DFT results

At the r2SCAN ΔSCF on r2SCAN+rVV10 geometries level, a surface Hf atom (bonded to 6 O and H; 1.7 Å below the adsorbate-free surface's top heavy atom) beside intact adsorbed Hf(NEt2)4 on HfO2(-111) (monoclinic, hydroxylated, 2.3 terminal OH nm⁻² + 2.3 bridging OH nm⁻²) (coverage 0.57 × 10¹⁴ cm⁻²) (remark: its lab check passed, but had no case like this; at best metastable, as a reacted form is lower; less sure, as electrons probably drifted into a level that the hole pulls down; less sure for a transition metal in a compound) shows a core-level Hf 4f7/2 binding-energy shift (relative to the substrate's own line) of 0.03 eV and a final-state (screening) part of the Hf 4f7/2 shift (relative to the substrate's own line) of -0.11 eV.